First-principles data

1. Hg$_3$SbI$_3$ (Pm): DFT-r2SCAN volume 39 Å³ per atom
2. LaPtGe$_2$Al (I4mm): AM05 volume 20 Å³ per atom
3. Cu$_4$CaAs$_2$ (R-3m): DFT (LDA) volume 15 Å³ per atom
4. Zn$_4$SSe$_2$Te (I-4): DFT-r2SCAN volume 23 Å³ per atom